Computed values

Q: What does r²SCAN+rVV10 give for La3PbO (space group Pm-3m)?
A: The density is 8.22 g/cm³, the energy above competing phases is -5 meV/atom, the cohesive energy is 5.39 eV/atom and the states at Fermi level is 0.90 per eV per atom.

Task: estimate the DFT (r2SCAN) result for FeSi31 (space group I-43m).
Answer: density 2.41 g/cm³, energy above competing phases 107 meV/atom and cohesive energy 4.59 eV/atom